Computed values

hybrid DFT (HSE06) run on ordered Si1.5Ge0.5C (Cmc21, No. 36), uniaxial [100] strain of +0.5% finished: electron effective mass = 0.29 electron masses
rev-vdW-DF2 run on Hf2Sn3S6Se4 (P3m1) finished: electron effective mass = 0.54 electron masses
DFT (LDA) run on PbSnS2 (Amm2), on the lattice of PbSnSe2 finished: electron effective mass = 0.14 electron masses
hybrid DFT (HSE06) run on AuInSnTe4 (I-4, No. 82) finished: electron effective mass = 0.09 electron masses
rev-vdW-DF2 run on HfSn2S2Se4 (P3m1, No. 156) finished: electron effective mass = 0.42 electron masses
DFT (PBEsol) run on Sc3Y2Ga2N7 (R3m, No. 160), lattice fixed to that of Sc3In2Ga2N7 (remark: doubtful: the gap is so narrow that the bands may be inverted) finished: electron effective mass = 0.31 electron masses
DFT (PBEsol) run on KGaGeO4 (I-4), -2% uniaxial strain along [110] finished: electron effective mass = 0.52 electron masses
BEEF-vdW run on Be4Mg2SeTe5 (Cm, No. 8), at a pressure of 2 GPa (remark: doubtful) finished: electron effective mass = 0.40 electron masses
SOGGA run on Li3NbS2Se2 (Cmm2, No. 35), -1.6% equibiaxial strain in (100) (remark: doubtful) finished: electron effective mass = 1.63 electron masses
DFT (r2SCAN) run on Zn2HgS2Te (I-4m2, No. 119) finished: electron effective mass = 0.11 electron masses
DFT (PBEsol) run on SiSn (I-4) (remark: doubtful) finished: electron effective mass = 0.26 electron masses
HSE06+D3 run on C6HI2N3O6 (C2, No. 5), at a pressure of 1.5 GPa finished: electron effective mass = 2.88 electron masses
DFT (r2SCAN) run on RbTe (Pbam, No. 55), uniaxial [100] strain of +2.4% finished: electron effective mass = 0.95 electron masses
DFT (PBEsol) run on Al2Se3 (aluminum selenide) (Pna21, No. 33), at a pressure of 1.5 GPa (remark: doubtful) finished: electron effective mass = 0.40 electron masses
DFT (LDA) run on PbN3Cl (P21/m, No. 11) (remark: doubtful) finished: electron effective mass = 0.69 electron masses
DFT (r2SCAN) run on ZnSnAsP (I212121, No. 24) finished: electron effective mass = 0.06 electron masses
DFT (r2SCAN) run on C18H16N2O4 (P-1, No. 2) (remark: doubtful) finished: electron effective mass = 3.13 electron masses
DFT (r2SCAN) run on SrIn2CdCl6 (R3, No. 146) finished: electron effective mass = 0.85 electron masses
revTPSS run on Al2TaNbO8 (Cm, No. 8), -1% equibiaxial strain in (100) finished: electron effective mass = 1.49 electron masses
rVV10 run on C2H12N12O4 (C2/c, No. 15) finished: electron effective mass = 8.12 electron masses
DFT (PBEsol) run on LaYO3 (lanthanum yttrium oxide) (P-6m2, No. 187) finished: electron effective mass = 0.52 electron masses
TASK run on CS2 (carbon disulfide) (P42/mnm, No. 136) (remark: doubtful) finished: electron effective mass = 1.92 electron masses
DFT (r2SCAN) run on Cs2Na2NiPdSe4 (Pmm2) finished: electron effective mass = 0.62 electron masses
DFT (r2SCAN) run on Ca4ZnSe5 (R-3m) finished: electron effective mass = 0.55 electron masses
OFR2 run on ZrPt2SSe5 (Cm, No. 8) finished: electron effective mass = 0.43 electron masses
DFT (r2SCAN) run on CsKTeSe (P3m1, No. 156), uniaxial [11-20] strain of +2.4% finished: electron effective mass = 0.36 electron masses
mBJ run on Na4SeO5 (I4, No. 79) finished: electron effective mass = 1.09 electron masses
DFT (r2SCAN) run on AgHF2 (P63/mmc), +2.4% biaxial strain in the (0001) plane finished: electron effective mass = 0.57 electron masses
optB86b-vdW run on C5FeO5 (C2/c), at 2 GPa finished: electron effective mass = 4.00 electron masses
hybrid DFT (HSE06) run on Mg3TeSe2 (Immm, No. 71), +1% equibiaxial strain in (010) finished: electron effective mass = 0.26 electron masses
DFT (r2SCAN) run on LuGaO3 (Pm-3m, No. 221) finished: electron effective mass = 0.50 electron masses
SCAN run on NaLiMgZrSe4 (P2/m), -1% uniaxial strain along [100] finished: electron effective mass = 0.49 electron masses